First-principles data

Compound; Space group; Case; Functional; Result
Cu2WS4; P-42m; sheet, 2 layers; r2SCAN+D3(BJ); ionization potential (IP) 5.9 eV
NbWS3Se; P3m1; Sb substituting for W, 1 in 4; PBE+D3(BJ); energy of substitution 4.3 eV